DFT results

- Si(111) covered by 1 ML H (one per top Si atom), etch step (*Si)3SiH + H2O(g) + H2O(g) → (*Si)3Si(OH) + H2(g) + H2O(g) (H2O replacing H, with a second H2O as the proton's relay), simulation cell with a 1.15 nm² cross-section parallel to the surface: transition-state theory on HSE06-D3(BJ)//r²SCAN+rVV10 (remark: r2SCAN+rVV10 missed its lab check on barriers) log10 k (k in s⁻¹) at 25 °C, starting from the adsorbed state -9.0, log10 k (k in s⁻¹) at 250 °C, starting from the adsorbed state -1.0, log10 k (k in s⁻¹) at 600 °C, starting from the adsorbed state 3.2
- H-precovered Si0.5Ge0.5(001)-(2×1), reaction site excepted, under −2.0% epitaxial strain to match Si, reaction SiHCl3(g) → SiHCl2* + Cl* (dissociative adsorption; SiHCl2 goes to the Ge atom and Cl to the Si atom) at the two atoms of one dimer (bare Si and bare Ge), cell cross-section 2.36 nm² parallel to the surface: transition-state theory on r²SCAN+rVV10 (remark: this method missed its lab check on barriers; a barrierless path may exist; one random arrangement of the alloy) log10 k (s⁻¹) for barrier crossing from the adsorbed state, 800 °C 10.4, log10 k (s⁻¹) for barrier crossing from the adsorbed state, 1000 °C 10.6